formula	space group	system	theory	remark	formation enthalpy [eV/atom]
AgCuAl	I4mm	-	LDA	doubtful: it includes the strain energy of another functional's geometry	-0.13
TaBSe	R-3m	sheet, 1 layer	LDA	doubtful: it includes the strain energy of another functional's geometry	-0.82
ordered InSe0.75S0.25	Pm, monoclinic	-	rVV10	-	-0.51
K3AgH4	Imm2, orthorhombic	-	GGA-PBEsol	-	-0.13